Computed values

According to r2SCAN, Ba3Al10TiO20 (C2/m) has a density of 4.14 g cm⁻³, a formation energy ΔEcp relative to the most competing phases of 9 meV per atom and a crystal binding energy relative to isolated atoms of 6.37 eV atom⁻¹. At the r2SCAN level, orthorhombic SnZr₈ (Cmcm) shows a density of 6.79 g cm⁻³, a formation energy ΔEcp relative to the most competing phases of 40 meV per atom, a crystal binding energy relative to isolated atoms of 5.57 eV atom⁻¹ and an electronic DOS g(EF) of 0.96 per eV per atom. At the PBEsol level, hexagonal NiGd₂As₂ (P6₃/mmc) shows a density of 8.48 g cm⁻³, a formation energy ΔEcp relative to the most competing phases of 5 meV per atom and an electronic DOS g(EF) of 0.25 per eV per atom. At the r2SCAN level, tetragonal Ir₄Fe₅ (I4/mmm) shows a density of 14.66 g cm⁻³, a formation energy ΔEcp relative to the most competing phases of 139 meV per atom, a crystal binding energy relative to isolated atoms of 5.80 eV atom⁻¹ and an electronic DOS g(EF) of 0.76 per eV per atom. According to r2SCAN, monoclinic ZnNa₂Ge₃ (Cm) has a density of 4.55 g cm⁻³, a formation energy ΔEcp relative to the most competing phases of 30 meV per atom, a crystal binding energy relative to isolated atoms of 2.68 eV atom⁻¹ and an electronic DOS g(EF) of 0.17 per eV per atom. According to r2SCAN, CaLaMgSbO6 (Pc) has a density of 5.68 g cm⁻³ and a crystal binding energy relative to isolated atoms of 5.58 eV atom⁻¹. According to r2SCAN, tetragonal BeZnGe₂N₄ (I4̄) has a density of 5.59 g cm⁻³, a formation energy ΔEcp relative to the most competing phases of 38 meV per atom and a crystal binding energy relative to isolated atoms of 4.54 eV atom⁻¹. At the r²SCAN+U level, monoclinic manganese(II) phosphate fluoride (C2/c) shows a density of 3.87 g cm⁻³ and a formation energy ΔEcp relative to the most competing phases of -40 meV per atom. At the r²SCAN+U level, wolframite-type GaTaO4 (P2/c) shows a density of 8.22 g cm⁻³ and a formation energy ΔEcp relative to the most competing phases of -15 meV per atom. At the r²SCAN+rVV10 level, tetragonal HgLiCsTe₂ (I4̄m2) shows a density of 5.97 g cm⁻³, a formation energy ΔEcp relative to the most competing phases of -48 meV per atom and a crystal binding energy relative to isolated atoms of 2.55 eV atom⁻¹. At the r2SCAN level, tetragonal BeMgTe₂ (I4̄2d) shows a density of 4.32 g cm⁻³, a formation energy ΔEcp relative to the most competing phases of 39 meV per atom and a crystal binding energy relative to isolated atoms of 3.24 eV atom⁻¹. At the r2SCAN level, tetragonal SnMg₂GeAs₄ (I4̄) shows a density of 4.29 g cm⁻³, a formation energy ΔEcp relative to the most competing phases of 7 meV per atom and a crystal binding energy relative to isolated atoms of 3.13 eV atom⁻¹. According to r2SCAN, hexagonal Sn₃Pt₂ (P6₃/mmc) has a density of 11.48 g cm⁻³, a formation energy ΔEcp relative to the most competing phases of -6 meV per atom, a crystal binding energy relative to isolated atoms of 4.74 eV atom⁻¹ and an electronic DOS g(EF) of 0.30 per eV per atom. According to r²SCAN+rVV10, orthorhombic Sc₃Sb₂Se (Immm) has a density of 5.39 g cm⁻³, a formation energy ΔEcp relative to the most competing phases of 17 meV per atom, a crystal binding energy relative to isolated atoms of 4.86 eV atom⁻¹ and an electronic DOS g(EF) of 0.36 per eV per atom. At the r2SCAN level, rhombohedral AlNi₄Mg₃Y₁₆ (R3m) shows a density of 4.60 g cm⁻³, a formation energy ΔEcp relative to the most competing phases of -1 meV per atom, a crystal binding energy relative to isolated atoms of 4.11 eV atom⁻¹ and an electronic DOS g(EF) of 1.05 per eV per atom. According to r2SCAN, TiW8 (I4/mmm) has a density of 17.70 g cm⁻³, a formation energy ΔEcp relative to the most competing phases of 0 meV per atom, a crystal binding energy relative to isolated atoms of 7.68 eV atom⁻¹ and an electronic DOS g(EF) of 0.30 per eV per atom. At the r2SCAN level, orthorhombic IrCa₂O₃ (Immm) shows a density of 6.77 g cm⁻³, a formation energy ΔEcp relative to the most competing phases of 174 meV per atom, a crystal binding energy relative to isolated atoms of 5.54 eV atom⁻¹ and an electronic DOS g(EF) of 0.33 per eV per atom. According to r²SCAN+U, orthorhombic Mn₂OF₃ (Imma) has a density of 4.24 g cm⁻³ and a formation energy ΔEcp relative to the most competing phases of 31 meV per atom. According to r2SCAN, La3HgO2 (C2/m) has a density of 6.71 g cm⁻³, a formation energy ΔEcp relative to the most competing phases of 58 meV per atom, a crystal binding energy relative to isolated atoms of 5.18 eV atom⁻¹ and an electronic DOS g(EF) of 0.49 per eV per atom. At the r2SCAN level, orthorhombic MgCu₂SiSe₂S₂ (Pmn2₁) shows a density of 4.12 g cm⁻³, a formation energy ΔEcp relative to the most competing phases of 27 meV per atom and a crystal binding energy relative to isolated atoms of 3.88 eV atom⁻¹. At the r²SCAN+rVV10 level, orthorhombic BiAgBaSe₃ (Cmcm) shows a density of 6.96 g cm⁻³, a formation energy ΔEcp relative to the most competing phases of -1 meV per atom and a crystal binding energy relative to isolated atoms of 3.72 eV atom⁻¹. According to r²SCAN+rVV10, orthorhombic barium orthosilicate has a density of 5.53 g cm⁻³, a formation energy ΔEcp relative to the most competing phases of -83 meV per atom and a crystal binding energy relative to isolated atoms of 6.28 eV atom⁻¹. In experiments on it, the density is 5.48 g/cm³ (Eu2+-activated phosphor). According to r2SCAN, hexagonal BeCaP (P6₃/mmc) has a density of 2.61 g cm⁻³, a formation energy ΔEcp relative to the most competing phases of 95 meV per atom, a crystal binding energy relative to isolated atoms of 3.96 eV atom⁻¹ and an electronic DOS g(EF) of 0.38 per eV per atom. According to r2SCAN, ZnTi4N3 (P63/mmc) has a density of 5.53 g cm⁻³, a formation energy ΔEcp relative to the most competing phases of 26 meV per atom, a crystal binding energy relative to isolated atoms of 5.86 eV atom⁻¹ and an electronic DOS g(EF) of 0.53 per eV per atom.